P dopant occupying void site 1, surrounded by 1 Ti, 2 Ge and 4 Si atoms, in the film of amorphous-Ti₀.₅₀(Si,Ge)0.50-on-Si₀.₅Ge₀.₅ contact sample 14; a tunnelling model on HSE06 + SOC; log10 of the contact resistivity in Ω cm²: -8.75